Task: estimate the RPBE on r2SCAN+rVV10 geometries result for a shorted capacitor of wurtzite Al0.67Sc0.33N (0001) between Pt(111) electrodes (8 cation planes thick, ordered alloy with zigzag chains of the rarer cation, fcc Pt strained to fit the film, abrupt single-domain model, polarized from bottom to top, with one added H atom in the layer of cation plane 7 from the bottom, one per 55 Å², neutral cell) (remark: not checked against measurements).
Answer: uncorrected formation energy of the extra H referenced to H₂ at 0 K 0.43 eV